When substitutional CH on the S site in a freestanding 2H-MoS2 monolayer is calculated with r²SCAN+rVV10+SOC (remark: such values missed their lab check), the (0/−1) defect level above the top of the valence band is 0.44 eV, the (0/−1) defect level below the bottom of the conduction band is 1.28 eV and the vacuum-referenced (0/-1) charge transition level is -5.68 eV.
When N on O's site in rutile SnO2 (P42/mnm) (in its lowest form at each charge) is calculated with r²SCAN (remark: not checked against measurements), the (0/−1) defect level above the top of the valence band is 1.65 eV, the pressure coefficient of the (0/-1) charge transition level with respect to the valence band edge is 4 meV/GPa and the pressure coefficient of EC − ε(0/-1) is 49 meV/GPa.
We ran G₀W₀@r²SCAN + r²SCAN relaxation energies on interstitial P in MgO (Fm-3m) (remark: a lower state may be missing; an unsure finite-size correction; the host's gap may be too narrow; not converged with the cell's size; not checked against measurements) and found that its (+5/+3) defect level above the top of the valence band is 1.75 eV.
We ran HSE06 on Mg_Al in rhombohedral aluminum trifluoride (remark: a lower state may be missing; the carriers may be the host's own; a charge may not be stable; the host's gap may be too narrow; not checked against measurements) and found that its (+1/0) defect level above the top of the valence band is 0.57 eV and its (+1/0) defect level below the bottom of the conduction band is 9.96 eV.